compound	space group	system	theory	remark	isotropic ¹⁷⁷Hf hyperfine coupling a [MHz]	axial ¹⁷⁷Hf hyperfine coupling b (A∥ = a + 2b) [MHz]
o-hafnia	Pca21	Ta substituting for Hf complexed with La substituting for Hf, charge +1, spin 1/2, about C1 symmetry, nucleus: Hf with 7 O at 2.00 to 2.32 Å, 2.08 Å from the atom with the most spin	r²SCAN on HSE06 geometries	a lower, rearranged state exists; the electron may be partly the host's own; the isotropic part lacks core polarization	-20.5	-0.93